Compound, Symmetry, Functional, K0 [GPa]
Fe6BAs2, #189, DFT (r2SCAN), 144
Zn3In2GaAs3Te3, #25, r2SCAN+rVV10, 58